DFT results

compound	space group	case	theory	substitutional energy [eV]
BaCaZnSb2 (barium calcium zinc antimonide)	Cmc2_1	Bi_Sb (8-fold site), site fraction 1/12	HSE06 hybrid DFT	0.4
Sr2AuCu intermetallic	P2_1/m	Na_Sr (next to 3 Au and 4 Cu), site fraction 1/16	GGA-PBEsol	0.8